Simulation summary

crystal  space group  method  result
AuF5Zn  P-1  r²SCAN  E_above_hull 11 meV per atom; energy of cohesion 3.11 eV per atom; ρ 6.09 g/cm^3; spin-orbit-corrected formation energy per atom -1.804 eV per atom
AgBaSe4Te2  I-42m  r2SCAN+rVV10  density of states at the Fermi level with spin-orbit coupling 0.38 per eV per atom
ScMg2Al  Pmmm  r²SCAN  V_zz at the Sc nucleus 1.45 ×10²¹ V/m²; asymmetry parameter of the electric field gradient at Sc 0.42; Sc quadrupolar coupling constant C_Q (absolute value) 7.74 MHz; frequency of the uppermost Sc NQR line 1.63 MHz; V_zz at the Al nucleus -1.73 ×10²¹ V/m²; asymmetry parameter of the electric field gradient at Al 0.64
praseodymium oxysulfide  P-3m1  r²SCAN  splitting of the top two valence bands 0.00 eV
Ge3Sr5  I4/mcm  r²SCAN  solar absorptance at zero transmittance 59 %; daylight transmission at 10 nm thickness 25 %; spectral width of the indefinite-permittivity range 0.00 eV; mean imaginary dielectric constant ε₂ due to interband transitions at wavelengths of 800 to 2500 nm 7.2
CeS3  P2_1/m  r2SCAN+rVV10  S–S nearest-neighbor distance 2.05 Å; minimum Ce–S interatomic distance 2.78 Å
F6LiMoV  P-31c  r2SCAN+U  hole effective mass in the ab plane 32 m_0; hole effective mass along [001] 12 m_0
GeNb  P2_13  r²SCAN  C11 303 GPa; C12 103 GPa; C44 73.9 GPa